{"compound": "KGeF2Cl", "space_group": "P21/m", "method": "DFT-r2SCAN", "remark": "doubtful", "me* [mₑ]": 2.56}
{"compound": "LiH4AsCO3", "space_group": "P2_1/c, monoclinic", "method": "DFT-PBEsol", "me* [mₑ]": 0.56}